DFT results

We ran HSE12s on a neutral Ge vacancy in Ba2GeTe5 in Cm (32-atom cell) and found that its density of states within about 0.4 eV of the Fermi level is 0.115 states/eV per atom.
We ran GAM on a neutral Fe vacancy (V(Fe)) in monoclinic FeRuSr2O6 in C2/m (40-atom cell) and found that its net spin moment of the cell is 23.92 μB and its largest spin moment on one atom is 3.930 μB.
We ran PBEsol on tetragonal Rh3W in I4/mmm and found that its lowest optical phonon at the zone centre (negative if imaginary) is 106.5 cm⁻¹.
When a neutral As vacancy (V(As)) (4-fold site) in orthorhombic Cd2Mg2CsAs3 in Pmmm (32-atom cell, from the pure elements) is calculated with r2SCAN, the formation energy is 2.5 eV.
We ran vdW-DF-C09 on the (11-20) surface of HfNi2As2 in P-3m1 (3.9 Å film) and found that its work function is 4.6 eV.
When a (11-20)-oriented trigonal Cu2Ni3Ru surface in P3m1 (6.3 Å film) is calculated with HSE06, the density of states within about 0.2 eV of the Fermi level is 0.279 states/eV per atom, the spin polarisation near the Fermi level is -4.61 % and the largest spin moment on one atom is 1.147 μB.
When a (100)-oriented tetragonal BiAgBa surface in P4/nmm (12.4 Å film) is calculated with mTASK, the ionization energy is 2.6 eV.
When TiNbC2 in P4/mmm is calculated with r2SCAN, the density of states within about 0.4 eV of the Fermi level is 0.279 states/eV per atom.